Simulation summary

Calculations on octafluorocyclobutane adsorbed on Si(111), with one Cl on each top Si atom (coverage 0.87 per nm², intact) with r2SCAN+rVV10 yield a d_min(F_ads···Cl_surf), nonbonded of 3.22 Å.